Computed values

Formula & Symmetry & Case & Theory & Remark & Result \\
\hline
BaPt3Cu2 & P6/mmm & - & DFT-r2SCAN & - & density of states within about 0.2 eV of the Fermi level 0.455 states/eV per atom \\
cubic LaO2 & Fm-3m & - & MS1 & doubtful: a missing or small moment may come from starting with too little spin, or none & energy of formation -2.72 eV per atom \\
orthorhombic EuIn2 & Imma & - & DFT-PBEsol & - & energy of formation -0.53 eV per atom \\
C24H16 & P21 & at 8 GPa & rVV10 & doubtful: the gap is so narrow that the bands may be inverted & mean electron mass 0.87 electron masses \\